According to r²SCAN, a C DB (C3≡C•, central C on a top-layer Si site) near the SiO2/4H-SiC interface (polar faces, model 4) (0.9 Å into the 4H-SiC from interface 1, the Si face, (0001), of 4H-SiC against SiO2, total charge 0, reaction: C-H + NH3 → C-NH2 + H2) (remark: one path at one site in one model; the bonds that change differ from those named; not checked against measurements) has a forward energy barrier of 3.80 eV, a reverse reaction barrier of 2.88 eV and a reaction energy ΔEr (EFS − EIS) of 0.91 eV.
At the HSE level, V_O near the SiO2/Si0.75Ge0.25(001) interface, Si0.75Ge0.25 strained to Si (5.7 Å into the amorphous SiO2 from interface 1, total charge 0, reaction: Si-Si + NH3 → Si-NH2 + H-Si) (remark: one path at one site in one model; an end point may not be fully relaxed; may include a change elsewhere in the stack; the path dips below its start; not checked against measurements) shows a forward energy barrier of 1.08 eV and a reaction energy ΔEr (EFS − EIS) of -1.13 eV.
According to HISS, V_O near the SiO2/Si(110) interface (0.1 Å into the Si from interface 1, total charge 0, reaction: Si-Si + H2 → Si-H + H-Si) (remark: one path at one site in one model; not checked against measurements) has a forward energy barrier of 2.32 eV, a reverse reaction barrier of 2.68 eV and a reaction energy ΔEr (EFS − EIS) of -0.36 eV.
According to LC-ωPBE, a silicon dangling bond with one oxygen and two silicon neighbors close to the interface of a HfO2/SiO2 bilayer on Si(001) (model 2) (0.5 Å into the Si from interface 1, the upper (001) face of Si against SiO2, total charge 0, reaction: Si• + HF → Si-F + H) (remark: one path at one site in one model; the released atom ends up bonded, not free; an end point may not be fully relaxed; the reactants have a lower arrangement; not checked against measurements) has a forward energy barrier of 1.28 eV and a reaction energy ΔEr (EFS − EIS) of -2.15 eV.